crystal & theory & remark & reaction energy (each species adsorbed separately) [eV] \\
\hline
the reaction AlH3F* + RuOF3* → RuHOF3* + AlH2F* on Ru(0001) & RPBE//rev-vdW-DF2 & this method puts whole depositions too far uphill & 0.55 \\